At the DFT-HSE06 level, KNaAu2O4 (C2/m) shows a calculated smallest direct gap of 3.42 eV.
According to DFT-r2SCAN, LiCuFe2Se4 (P-42m) has a calculated smallest direct gap of 1.10 eV.